- CrB-type TaB: r²SCAN, from the optical spectrum conduction-electron plasma energy 5.13 eV